{"formula": "Ca2RhPdSn4", "sg": "Amm2", "xc": "optB88-vdW", "density of states within about 0.4 eV of the Fermi energy [states/eV per atom]": 0.396}
{"formula": "MgSiO3 post-perovskite", "sg": "Cmcm", "case": "B_Si center, substituted fraction x = 1/12", "xc": "r²SCAN+D3(BJ)-ATM", "substitution energy E_sub [eV]": 5.34}